Simulation summary

| Compound | System | Theory | Remark | Magnitude of the vacuum-level step across the film [eV] |
|---|---|---|---|---|
| m-HfO2 (100) slab in vacuum (P21/c, 6 cation layers) | H2O uptake: 4 per 27 Å² per face | r2SCAN on r2SCAN+rVV10 geometries | not checked against measurements; some molecules are loosely bound and turn easily; sensitive to the arrangement of H | 0.01 |